{"compound": "Al3Co3Ni2Ti2", "space_group": "P4mm", "system": "+3% uniaxial deformation along [100]", "method": "PBEsol", "calculated bandgap [eV]": 0.00}
{"compound": "Ca2Ir3Pb", "space_group": "R-3m", "method": "rMS-RPBEl", "mean density of states in a window of roughly ±0.2 eV centred on EF [states/eV per atom]": 0.945}
{"compound": "CuLu3Se7Si", "space_group": "P63", "system": "using the La3CuSiSe7 cell parameters", "method": "PBEsol", "CBM effective mass [m₀]": 0.39}
{"compound": "BrF2Na", "space_group": "R-3m", "system": "under biaxial strain of -2.4% in the (0001) plane", "method": "DD-RSH-CAM", "calculated bandgap [eV]": 5.77}
{"compound": "Br6Cs2KY", "space_group": "Fm-3m", "system": "under biaxial strain of +1.2% in the (001) plane", "method": "r2SCAN", "remark": "doubtful", "harmonic mean of the directional hole effective masses [m₀]": 1.865}
{"compound": "Cd4CuO5", "space_group": "I4/m", "method": "r2SCAN", "net magnetization [μ_B/atom]": 0.10}
{"compound": "Mg3LiCu2", "space_group": "P4/mmm", "method": "PET-OMat-S (machine-learned potential)", "bulk modulus B [GPa]": 43}
{"compound": "AuS", "space_group": "C2/m", "method": "r2SCAN+D3(BJ)", "volume per atom [Å³/atom]": 21.6}
{"compound": "PbSnMgTe3", "space_group": "Imm2", "system": "+3% biaxial strain in the (100) plane, other dimensions held", "method": "r2SCAN", "strain energy Es [meV/atom]": 16.10, "average in-plane stress (tensile positive) [GPa]": 2.514}
{"compound": "AuF6Rb", "space_group": "R-3", "system": "biaxially strained by +1% in the (0001) plane, cell otherwise fixed", "method": "HSE06", "remark": "doubtful: two programs disagree under PBEsol", "mean NN distance [Å]": 2.051}
{"compound": "Cd2ZnGe2O7", "space_group": "P-421m", "method": "r2SCAN", "density [g/cm^3]": 5.674, "mean NN distance [Å]": 1.862, "unit-cell parameter a [Å]": 7.959, "cell parameter along the c axis [Å]": 5.058, "average distance from the Cd site to its 8 nearest neighbors [Å]": 2.560}
{"compound": "AgPdSr2", "space_group": "Fm-3m", "method": "r2SCAN", "volume per atom [Å³/atom]": 27.4}